compound & space group & system & theory & remark & result \\
\hline
hafnium diselenide & P2_1/c & - & WC & - & formation enthalpy -1.3 eV per atom \\
Cd6HfO8 & Fm-3m & - & PBEsol & without LO-TO splitting & highest-frequency Γ mode without LO–TO splitting 582 cm-1 \\
ordered Sn0.125Ge0.625Si0.25 & Cmm2 & - & PET-OMAD-S (machine-learned potential) & - & lowest zone-center optical phonon frequency (negative if imaginary) 62.52 cm-1 \\
K2Li2ThO4 & C2/m & -2.25% biaxial strain in the (001) plane, other dimensions held & PBEsol & - & average nearest-neighbor distance ⟨d_NN⟩ 2.149 angstrom; shortest Li–X distance (X in the first shell) 1.896 angstrom; maximum distance from Li to its first-shell neighbors 2.089 angstrom \\